Simulation summary

[HSE06] regular C-C bond near the SiO2/4H-SiC interface (polar faces, model 4), 1.1 Å into the 4H-SiC from interface 1, the Si face, (0001), of 4H-SiC against SiO2, at a site bonded to 1 C + 3 Si (remark: one site in one model): shortest distance across the site, C-C (charge state -2) = 1.59 Å